Calculations on YRu4Si2 (P4_2/mnm, no. 136) with r2SCAN yield a nearest-neighbour bond length d(Ru–Si) of 2.40 Å and a nearest-neighbour bond length d(Y–Si) of 2.97 Å.

Calculations on InGa2NpI6 (R3, no. 146) with r2SCAN+U yield a net spin moment of 0.40 Bohr magnetons per atom.

Calculations on ZnMoO4·H2O (C2/c, no. 15) with r2SCAN yield a m*_h (∥ [101]) of 1.9 m₀, a hole effective mass along [010] of 3.6 m₀ and a hole effective mass at 9° from [10−1] of 7.9 m₀.

With r2SCAN, we obtain for Ti8CN7 (Fm-3m) (remark: metallic, and in good metals electrons carry most of the heat) an electronic thermal conductivity κ_e at 300 K estimated using the Wiedemann-Franz law of 35 W/(m·K), a ratio of bulk to shear moduli (K/G) of 1.45, a longitudinal sound velocity of 10.3 km/s, a transverse sound velocity of 6.15 km/s, a mean sound velocity v_m of 6.80 km/s, a T_D of 954 K and a glass limit of κ_lat of 2.8 W/(m·K).